Simulation summary

PBEsol on HSE06 geometries gives Cl incorporated on the O sublattice (Cl_O) in cubic yttrium oxide (0 charge state, S = 1/2, symmetry close to C1) a total net spin on chlorine atoms of 0.01 electrons, a total net spin on oxygen atoms of 0.35 electrons and a total net spin on yttrium atoms of 0.64 electrons.
LAK on r²SCAN geometries predicts that an In atom (bonded to 5 O at 2.08 to 2.37 Å) in amorphous In-Ga-Zn-O (In:Ga:Zn = 3:2:1) (sample 7, generated by quenching, no defect introduced) (remark: such values missed their lab check, which had only other elements; a learned potential made the glass) has an indium-115 quadrupolar coupling C_Q of 272 MHz.
transition-state theory on PBEsol with r²SCAN+rVV10's prefactor gives the Mo monomer on Ta(110) with a quarter of the first-layer atoms replaced by Ir (remark: not checked against measurements; the added element's arrangement is assumed; the prefactor is assumed, and may be tenfold off) an exchange frequency per pathway with a surface atom at 25 °C of 1.7e-10 s⁻¹.
BEEF-vdW on rescaled rev-vdW-DF2 geometries gives an interstitial hydrogen impurity just beneath the (111) face of molybdenum (1.9 × 10¹⁴ H atoms/cm², most stable position down to a depth of 2.15 Å) (remark: the same calculation in rev-vdW-DF2 missed its lab check on pure metals) an absorption energy per H atom with respect to H2 gas (negative when exothermic) of 0.68 eV and an energy difference ΔE with respect to H at the surface adsorption site of 1.15 eV.